Simulation summary

Calculations on an isolated slab with 6 metal-atom layers built from bulk P21/c HfO2 in the (-111) orientation (with 2 H2O taken up on each face, doped with 1 Ti for Hf per 44 Å² cell, dopants in the second cation layer) with PBEsol on r2SCAN+rVV10 geometries (remark: not checked against measurements) yield an E_sol (from rutile TiO2, releasing m-HfO2) of 0.275 eV per Ti.

Calculations on a free-standing (001) film of 6 cation layers cut from monoclinic (P21/c) ZrO2 (2×1 cell, bare, doped with 1 Ti for Zr per 54 Å² cell, dopants in the middle layers) with r2SCAN on r2SCAN+rVV10 geometries (remark: not checked against measurements) yield an E_sol (from rutile TiO2, releasing m-ZrO2) of 0.254 eV per Ti and a magnitude of the doping-induced change in the vacuum-level step of 0.06 eV.